crystal & system & theory & remark & result \\
\hline
reaction CHC* + O* → C2* + OH* on the Rh(111) surface & - & rev-vdW-DF2 & not checked against measurements & reaction energy E$_{rxn}$, non-interacting separate adsorbates 0.85 eV \\
Cu$_{2}$O(100) with 5.6×10¹⁴ cm⁻² bridging OH (copper native oxide model) & reaction O-H* + Ru(EtCp)2 → O-Ru(EtCp)* + EtCpH (Ru(EtCp)2 = bis(ethylcyclopentadienyl)ruthenium), surface cell area 1.43 nm² & r²SCAN+rVV10 & not checked against measurements & final-state energy with products adsorbed, relative to reactants at infinite separation 0.31 eV; E(separated products) − E(separated reactants) 1.41 eV; reaction energy from the separated reactants to the separated products, with the surface annealed 1.22 eV; desorption energy E$_{des}$ of the gas-phase product 1.10 eV \\
reaction CHCHCHCHC* + O* → CCHCHCHC* + OH* on the Ir(211) surface & - & RPBE//rev-vdW-DF2 & not checked against measurements & reaction energy E$_{rxn}$, non-interacting separate adsorbates 0.20 eV \\
SiCl$_{3}$I* dissociation to SiCl$_{2}$I* + Cl* on Si-terminated RhSi(011), a MnP-type structure indexed with b < a < c & - & rev-vdW-DF2 & not checked against measurements & reaction energy E$_{rxn}$, non-interacting separate adsorbates -1.47 eV \\
CH$_{3}$CH(CH$_{2}$)NC(CH$_{3}$)NCH(CH$_{3}$)CH$_{3}$(ads) → CH$_{3}$CH(CH)NC(CH$_{3}$)NCH(CH$_{3}$)CH$_{3}$(ads) + H(ads) on the Co(0001) surface & - & r²SCAN+rVV10//rev-vdW-DF2 & not checked against measurements & reaction energy E$_{rxn}$, non-interacting separate adsorbates 0.06 eV \\
2×1 reconstruction of the clean Si(001) surface & reaction PH2C(CH3)3(g) → PHC(CH3)3* + H* (dissociative adsorption) at neighbouring atoms of two dimers in one row (bare Si and bare Si), 2.36 nm² supercell & rev-vdW-DF2//r²SCAN+rVV10 & not checked against measurements; the path was followed in a higher electronic state & energy change on going from the separated reactants to the product -1.93 eV \\
amorphous SiO$_{2}$ with 4.1 OH/nm² & reaction Ru(PhEt)(Et-chd) → Ru(PhEt)* + Et-chd (Ru(PhEt)(Et-chd) = (1-ethyl-1,4-cyclohexadiene)(ethylbenzene)ruthenium) at a full inhibitor layer of acetic acid (bound by AcOH + OH* → C2H3O2* + H2O; 3.4 per nm²), surface cell area 1.45 nm² & rev-vdW-DF2//r²SCAN+rVV10 & not checked against measurements; one patch of a glass that a learned potential made; the slab has a lower form & E(separated products) − E(separated reactants) 2.30 eV \\
MoO(OH)* dissociation into MoO* and OH* on Mo(110) & - & RPBE//rev-vdW-DF2 & this method puts whole depositions too far uphill & reaction energy E$_{rxn}$, non-interacting separate adsorbates 0.27 eV \\
CH$_{3}$NH(a) → CH$_{3}$(a) + NH(a), TiN(100), N/Ti termination & - & RPBE//rev-vdW-DF2 & not checked against measurements & reaction energy E$_{rxn}$, non-interacting separate adsorbates 0.52 eV \\
the reaction CH2CHCH2* → CH2CHCH* + H* on Ni/Si-terminated NiSi(111) & - & RPBE//rev-vdW-DF2 & not checked against measurements & reaction energy E$_{rxn}$, non-interacting separate adsorbates 0.34 eV \\
GaN (10$\bar{1}$0) surface, no adsorbates & etch step *GaCl + Cl2(g) → *GaCl-Cl + Cl (on 1 N) (Cl2 splitting its Cl-Cl bond; once the site has reacted with 1 Cl2), 0.99 nm² supercell & rev-vdW-DF2//r²SCAN+rVV10 & not checked against measurements; other bonds change too; the product is barely a minimum; the product isn't quite the equation's & energy change from the separated reactants to the product -2.17 eV \\
amorphous TiO2 with 4.1 OH per nm² & reaction O-[C6H11]* + MoCl5 → O-MoCl4* + [C6H11]Cl at a full inhibitor layer of 3-hexyne (bound by hexyne + H* → C6H11*; 2.7 per nm²), 1.46 nm² cell & optB88-vdW//r²SCAN+rVV10 & not checked against measurements; one patch of a glass that a learned potential made & final-state energy with products adsorbed, relative to reactants at infinite separation -1.64 eV \\
the reaction SiH2OH* → SiH2* + OH* on Si-terminated hexagonal MoSi2(10-11) & - & optB88-vdW//rev-vdW-DF2 & not checked against measurements; the surface itself rearranges & reaction energy E$_{rxn}$, non-interacting separate adsorbates -0.07 eV \\
the reaction CH3C(C)C(CH3)O* → CH3C(C)C(CH2)O* + H* on Ru(0001) & - & r²SCAN+rVV10//rev-vdW-DF2 & not checked against measurements & reaction energy E$_{rxn}$, non-interacting separate adsorbates -0.34 eV \\
CH$_{3}$C(C)OH(ads) → CH$_{2}$C(C)OH(ads) + H(ads) on the Cu(111) surface & - & rev-vdW-DF2 & not checked against measurements & reaction energy E$_{rxn}$, non-interacting separate adsorbates 1.07 eV \\
bare bixbyite In2O3(111) & ligand transfer O* + BF3 → O-BF2* + F*, which hands F to a top In atom (originally bonded to 5 O), 1.78 nm² cell & HSE06-D3(BJ)//r²SCAN+rVV10 & not checked against measurements; the ligand ends on another atom & energy change from the separated reactants to the product -1.54 eV \\
elementary step PH$_{3}$* → PH$_{2}$* + H* at the Al/Co-terminated (110) surface of CoAl & - & rev-vdW-DF2 & not checked against measurements & reaction energy E$_{rxn}$, non-interacting separate adsorbates -1.10 eV \\
hydroxylated (0001) surface of α-Al$_{2}$O$_{3}$ with a bridging OH density of 15.3 nm⁻² & reaction O-SiMe3* + H2O → O-H* + SiMe3(OH) (inhibitor's displacement; following O-H* + SiMe3(NMe2) → O-SiMe3* + HNMe2; the grafted Si is bonded to one O of the surface), 1.37 nm² supercell & ωB97M-V//r²SCAN+rVV10 & not checked against measurements; other bonds change too & E(separated products) − E(separated reactants) 0.24 eV; ΔE$_{rxn}$ from the separated reactants to the adsorbed products, prior to desorption -0.61 eV; desorption energy E$_{des}$ (gaseous product) 0.85 eV \\
reaction W(Cp)* + O* → W(cyclo[CCHCHCHCH])* + OH* on W(110) & - & optB88-vdW//rev-vdW-DF2 & this method puts whole depositions too far uphill & reaction energy E$_{rxn}$, non-interacting separate adsorbates 1.09 eV \\
otherwise hydrogen-covered Si$_{0.75}$Ge$_{0.25}$(001)-(2×1) surface, epitaxially strained to the Si lattice parameter (−1.0%) & reaction Ge2H6(g) → GeH3* + GeH3* (dissociative adsorption; GeH3 goes to the Ge atom and GeH3 to the Si atom) at the two atoms of one dimer (bare Si and bare Ge), 2.36 nm² supercell & HSE06-D3(BJ)//r²SCAN+rVV10 & not checked against measurements; one random arrangement of the alloy; other bonds change too; the product isn't quite the equation's & energy change on going from the separated reactants to the product -1.24 eV \\
the reaction HfCl2* → HfCl* + Cl* on Si-terminated HfSi(210) (axes b < c < a) & - & optB88-vdW//rev-vdW-DF2 & this method puts whole depositions too far uphill & reaction energy E$_{rxn}$, non-interacting separate adsorbates 1.03 eV \\
WSi$_{2}$(112) surface reaction cyclo[CH$_{2}$CH$_{2}$CH$_{2}$CH$_{2}$CHCH]* → cyclo[CH$_{2}$CH$_{2}$CH$_{2}$CHCHCH]* + H* (tetragonal crystal structure, silicon termination) & - & rev-vdW-DF2 & not checked against measurements & reaction energy E$_{rxn}$, non-interacting separate adsorbates -0.12 eV \\
the reaction TiI4* + H* → TiI3* + HI* on Al-terminated Al3Ti(110) & - & optB88-vdW//rev-vdW-DF2 & this method puts whole depositions too far uphill & reaction energy E$_{rxn}$, non-interacting separate adsorbates 1.36 eV \\
reaction Al(EtCp)(CH3)* → Al(CH3)* + (EtCp)* on Al/Ir-terminated IrAl(110) & - & rev-vdW-DF2 & this method puts whole depositions too far uphill & reaction energy E$_{rxn}$, non-interacting separate adsorbates 0.03 eV \\